O vacancy plus H close to the interface between SiO<sub>2</sub> and the (1-100) face of GaN, at a depth of 0.7 Å in amorphous SiO<sub>2</sub> from interface 1
functional: HISS
remark: one site in one model; the passivant doesn't stay bonded at the defect; not checked against measurements
E<sub>bind</sub>(H) (relative to the isolated atom, ε<sub>F</sub> at the VBM of GaN, positive if exothermic): 4.57 eV